Crystal; Symmetry; Case; Functional; Remark; Result
Bi2Te3; Pnma; -; r2SCAN+D4; -; magnetic moment per atom 0.0 Bohr magnetons per atom
(1 0 5)-oriented Ta4WGeB2 surface; I4/mcm, tetragonal; -; r²SCAN; -; γ_surf 3.1 J/m²
CdPdIn2Te4; I-42m, tetragonal; -; r²SCAN; -; average volume per atom 34 A^3/atom
Ag23PbCdO4(PO4)7; P1, triclinic; -; r2SCANh; -; calculated energy band gap 1.1 eV
HgZn3; P63/mmc; -; r2SCAN+rVV10; -; "modulus of rigidity (G) 33 GPa; modulus of elasticity in tension 84 GPa"
CuP3O8; P-1, triclinic; -; r2SCAN+rVV10; -; formation enthalpy -1.9 eV per atom
Li2Ni2Ga3; C2/m, monoclinic; -; r²SCAN; -; average volume per atom 13 A^3/atom
ordered BeTe0.25Se0.75; R3m, rhombohedral; -; HSE06 with spin-orbit coupling; -; calculated energy band gap 2.0 eV
Na3Ga3SiSe8; P422, tetragonal; -; HSE; -; calculated minimum vertical gap between the valence and conduction bands 2.73 eV
Ba26TmO26N; I4mm, tetragonal; -; r2SCAN0; -; "density 6.17 g/cm³; energy above the lowest-energy combination of other phases 29 meV/atom"
tetragonal bismuth oxybromide; P4/nmm, tetragonal; ion: Br, by: vacancy, directions: 1; a search for hops corrected in HSE06 (with a learned potential, which alone relaxed some or all structures); -; HSE06 migration energy for vacancy-mediated Br diffusion along the most favorable pathway 0.83 eV
K4Bi3SbO12; R3, rhombohedral; -; HSE; -; magnetic moment per atom 0.0 Bohr magnetons per atom
(1 1 2)-oriented BaCuInS3 surface; Cm, monoclinic; -; r2SCAN+rVV10; -; γ_surf 0.5 J/m²
CuPS; Pna2_1, orthorhombic; -; r²SCAN; -; formation enthalpy -0.3 eV per atom
GdIn17As6TeSe35; P1; -; r2SCAN+rVV10; -; compression modulus 26 GPa
Ba16TiOsW6O40; P1; -; HSE; -; formation enthalpy -2.6 eV per atom
Ca4Ir6O19; I23, cubic; -; r²SCAN; -; "maximum local magnetic moment 0.64 Bohr magnetons; μ_0M 0.00 T; absolute DOS spin polarization at E_F 0.00 %; ferromagnetic stabilization energy relative to the lowest competing magnetic order -31 meV per magnetic atom"
Be2Sc2Al4O11; C2/c, monoclinic; -; r²SCAN; -; "density 3.63 g/cm³; atomization energy per atom 6.48 eV per atom"
PtTl; P6_3/mmc, hexagonal; -; r²SCAN; -; formation enthalpy -0.2 eV per atom
(1 0 1)-oriented RhTi2Te4 surface; C2/m, monoclinic; -; r²SCAN; -; γ_surf 0.3 J/m²
Na3Al2V3O12; Ia-3d, cubic; neutral missing O atom; r²SCAN; -; change in net spin moment caused by a single vacancy 0.00 Bohr magnetons
CsInHfBr6; F-43m, cubic; -; r2SCAN+rVV10; -; formation enthalpy -1.6 eV per atom
CoHf4(AsO4)6; R-3, rhombohedral; -; r2SCAN+U; -; "modulus of rigidity (G) 38 GPa; modulus of elasticity in tension 101 GPa"
Cs2Ti5O10; Cmcm; -; r²SCAN; the magnetic order is undecided; magnetic moment per atom 0.1 Bohr magnetons per atom